Computed values

substitutional Cu on the Al site at the Σ3 (112)[1-10] symmetric tilt grain boundary of CsCl-type RhAl, replacing the most tightly squeezed aluminum atom, one solute atom for every 0.87 nm² | DFT (r2SCAN) (remark: not checked against measurements) | segregation energy from a substitutional site in bulk RhAl (negative if bound): 0.27 eV